First-principles data

Cs2KCu44Ag6 [P-3m1] was studied in r2SCAN, where its net magnetic moment μ equals 0.00 μ_B/atom.